{"formula": "amorphous 1:1:2 indium-gallium-zinc oxide", "case": "O atom (bonded to 1 In and 3 Zn; 3.63 Å from the defect) at an O vacancy (charge 0; the missing O was bonded to 1 In, 1 Ga and 2 Zn; nearest metals Zn at 1.8 Å, In at 1.9 Å, Zn at 1.9 Å, Ga at 2.5 Å and Zn at 3.4 Å)", "xc": "r²SCAN", "remark": "such values missed their lab check; a learned potential made the glass", "¹⁷O quadrupole coupling constant (C_Q) [MHz]": 3.86, "asymmetry parameter of the nuclear quadrupole interaction": 0.19}
{"formula": "amorphous In-Zn-O with In:Zn = 1:2", "case": "O atom (neighbours Zn at 1.90 Å (which has 4 O), Zn at 2.07 Å (4 O), In at 2.24 Å (5 O), In at 2.26 Å (6 O)), pristine, quenched model 4, 1 eV broadening, energies calibrated against the measured ZnO peak", "xc": "r²SCAN with a full core hole", "remark": "not checked against measurements; a learned potential made the glass", "O K-edge absorption cross section at the 1st of 3 peaks [Mb]": 0.96, "maximum cross-section σ_max of O K-edge absorption peak 2 of 3 [Mb]": 0.88, "photoabsorption cross-section σ at the 3rd of 3 O K-edge peaks [Mb]": 0.39}
{"formula": "a Zn vacancy with added H near the interface of amorphous Al2O3 on ZnO(11-20)", "case": "2.3 Å into the ZnO from interface 1", "xc": "r²SCAN", "remark": "one site in one model; the defect moves or rebonds away from this site; not checked against measurements", "binding energy of H relative to a free H atom (positive if bound), charge state +2 before and after binding [eV]": 4.86}
{"formula": "α-cristobalite SiO2(101) surface with a coverage of 4.9 Cl/nm²", "case": "etch step (*O)2SiCl2 + Cl2(g) → (*O)SiCl3 + *OCl (Cl2 breaking the Si-O back bond; once the site has reacted with 1 HCl), lateral cell size: 1.63 nm²", "xc": "r²SCAN+rVV10", "interatomic distance between the newly bonded Si and Cl atoms in the product [Å]": 2.01, "interatomic distance between the newly bonded O and Cl atoms in the product [Å]": 1.69}
{"formula": "interstitial H in amorphous In-W-Zn oxide (In:W:Zn = 3:1:2)", "case": "charge -1, with H bonded to In at 1.74 Å, and 2.68 Å from the nearest O", "xc": "r²SCAN", "remark": "a learned potential made the glass; this method's wavenumbers just missed their lab check", "top harmonic frequency among the H vibrations [cm⁻¹]": 1641, "q_Bader(H) [e]": -0.36}
{"formula": "clean InAs(001)-β2(2×4)", "case": "reaction In(CH3)3(g) → In(CH3)2* + CH3* (dissociative adsorption) at the two atoms of one dimer (bare As and bare As), the dimer is a top one, 2.96 nm² cell", "xc": "r²SCAN+rVV10", "remark": "this method missed its lab check on barriers; a barrierless path may exist", "transition-state energy relative to the adsorbed state [eV]": 1.06, "ETS relative to separated reactants [eV]": 0.29, "reverse barrier height Eb,rev [eV]": 1.93, "maximum uphill energy along the reaction pathway, from any state to any later one [eV]": 1.06}
{"formula": "amorphous-phase InGaZnO4", "case": "reaction In-O + H2S → In-SH + H-O of one molecule with one In-O bond, one representative bond of length 2.13 Å between the attacked In (bound to 6 O) and the departing O (bound to 1 Ga and 2 In, at 98° and 136° to the bond)", "xc": "PBE0-D3(BJ) on r²SCAN+rVV10 geometries", "remark": "the same calculation in r2SCAN+rVV10 missed its lab check on reaction energies; a learned potential made the glass; other bonds change too; the search is unsure in glasses with a metal; the molecule falls apart with no barrier", "reaction energy ΔE referenced to the isolated molecule and the bare glass, negative if favorable [eV]": 1.41}
{"formula": "monoclinic HfO2", "sg": "P21/c", "case": "N on O's site next to N on O's site, on the O site with 3 Hf neighbours at a mean 2.08 Å and the O site with 3 Hf neighbours at a mean 2.08 Å, net spin 1 μB at charge +3 and 2 μB at charge +2, in a metastable form at charge +2", "xc": "r²SCAN", "remark": "it has rearranged away from the named sites", "configuration-coordinate difference ΔQ between the q = +3 and q = +2 equilibrium geometries [amu^½ Å]": 2.81, "largest atomic displacement between the +3 and +2 charge states [Å]": 0.33}
{"formula": "cubic TaN(100), initially unterminated, after 7.8 N/nm² were exchanged for 2 O each", "case": "in-plane supercell area: 0.77 nm2", "xc": "r²SCAN+rVV10", "remark": "a rebuilt layer, which a real surface needn't reach; from a provisional projection; r2SCAN+rVV10's magnetism here may be an artefact; the slab may be too thin; the starting surface has a lower form", "mean ICOHP in the unmodified structure for the back bonds to N that remain intact when surface Ta binds 3 added O and is lifted [eV]": -3.95, "average ICOHP(Ta–N) after modification over the back bonds that remain intact for a lifted surface Ta bound to 3 added O [eV]": -7.70}
{"formula": "Cl-covered Ta(110) (4.9 Cl atoms per nm² on the terrace)", "case": "etch step *TaOCl + *Cl → TaOCl2(g) (the Ta is an adatom, and takes Cl from the terrace), in-plane supercell area: 1.23 nm2", "xc": "RPBE//r²SCAN+rVV10", "remark": "not checked against measurements; the open-shell product is less sure", "maximum energy climb along the path through desorption, from any state to a later one [eV]": 3.24}
{"formula": "amorphous Cu50Ta50 with one added Hf atom", "case": "atom relaxed after insertion at the largest voids, unweighted mean over sites", "xc": "PBEsol on r²SCAN geometries", "remark": "not checked against measurements; a learned potential made the glass", "heat of solution relative to bulk Hf [eV]": 0.33}
{"formula": "tetragonal (P4mm) BaTiO3(001) sandwiched between short-circuited Pt(001) electrodes", "case": "17 cation planes, terminated by BaO, fcc Pt lattice-matched to the film, abrupt interfaces, single-domain polarization, all outermost cations at the top interface substituted by Pb, upward polarization (toward the top)", "xc": "PBEsol with a finer k-mesh on r²SCAN+rVV10 geometries", "remark": "the same calculation in HSE06 missed its lab check", "electron injection barrier at the electrode from which the polarization points away [eV]": 0.51, "electron SBH at the interface on the head side of the polarization vector [eV]": 0.44, "depth of the valence-band maximum below the electrode Fermi level (P away from the interface) [eV]": 1.32, "hole barrier Φh at the interface with positive bound polarization charge [eV]": 1.38}